r2SCAN meta-GGA predicts that TiCuSb (I4/mmm) has a colour CIELAB (L*) of 73, a colour CIELAB (a*) of 1, a colour CIELAB (b*) of 2 and a colour CIELAB (C*) of 2.

r2SCAN meta-GGA predicts that Al2 Ge1 La1 Pd1 (No. 107) has a colour CIELAB (L*) of 79, a colour CIELAB (a*) of 0.00, a colour CIELAB (b*) of 1 and a colour CIELAB (C*) of 1.

r2SCAN meta-GGA predicts that Co2 Ga1 Mg1 (No. 123) has a colour CIELAB (L*) of 79, a colour CIELAB (a*) of 1, a colour CIELAB (b*) of 5 and a colour CIELAB (C*) of 5.

r2SCAN meta-GGA gives Au1 Ge2 In3 La3 (No. 189) a colour CIELAB (L*) of 79, a colour CIELAB (a*) of 2, a colour CIELAB (b*) of -2 and a colour CIELAB (C*) of 3.

r2SCAN meta-GGA predicts that Cu8Sb (I4/mmm) has a colour CIELAB (L*) of 84, a colour CIELAB (a*) of 6, a colour CIELAB (b*) of 7 and a colour CIELAB (C*) of 9.

r2SCAN meta-GGA predicts that Ag4 Al6 Sr1 (No. 187) has a colour CIELAB (L*) of 84, a colour CIELAB (a*) of 4, a colour CIELAB (b*) of 1 and a colour CIELAB (C*) of 4.

r2SCAN meta-GGA predicts that NiRh2InC (P4/mmm) has a colour CIELAB (L*) of 74, a colour CIELAB (a*) of -4, a colour CIELAB (b*) of 4 and a colour CIELAB (C*) of 6.

r2SCAN meta-GGA predicts that In3 Ru1 Sc3 Si2 (No. 189) has a colour CIELAB (L*) of 76, a colour CIELAB (a*) of -3, a colour CIELAB (b*) of -2 and a colour CIELAB (C*) of 4.

r2SCAN meta-GGA predicts that Sc4Pd2AgAu (R-3m) has a colour CIELAB (L*) of 67, a colour CIELAB (a*) of 18, a colour CIELAB (b*) of 18 and a colour CIELAB (C*) of 26.

r2SCAN+rVV10 gives Sr2CaLaS4 (P2/m) a colour CIELAB (L*) of 32, a colour CIELAB (a*) of -1, a colour CIELAB (b*) of -12 and a colour CIELAB (C*) of 12.

r2SCAN meta-GGA gives Ge1 Te2 Zr6 (No. 189) a colour CIELAB (L*) of 82, a colour CIELAB (a*) of 0.00, a colour CIELAB (b*) of 16 and a colour CIELAB (C*) of 16.

r2SCAN meta-GGA gives Mn2 Ti1 W1 (No. 123) a colour CIELAB (L*) of 83, a colour CIELAB (a*) of 1, a colour CIELAB (b*) of 2 and a colour CIELAB (C*) of 2.

r2SCAN meta-GGA gives Ge2 Ni1 Pt1 (No. 31) a colour CIELAB (L*) of 78, a colour CIELAB (a*) of 0.00, a colour CIELAB (b*) of 3 and a colour CIELAB (C*) of 3.

r2SCAN meta-GGA gives Au1 V7 (No. 200) a colour CIELAB (L*) of 82, a colour CIELAB (a*) of 3, a colour CIELAB (b*) of 4 and a colour CIELAB (C*) of 4.

r2SCAN meta-GGA gives C5 Ca4 Ni2 Rh1 (No. 12) a colour CIELAB (L*) of 68, a colour CIELAB (a*) of 2, a colour CIELAB (b*) of 5 and a colour CIELAB (C*) of 5.

r2SCAN meta-GGA predicts that Hf1 Ru2 Y1 (No. 123) has a colour CIELAB (L*) of 74, a colour CIELAB (a*) of 1, a colour CIELAB (b*) of 8 and a colour CIELAB (C*) of 8.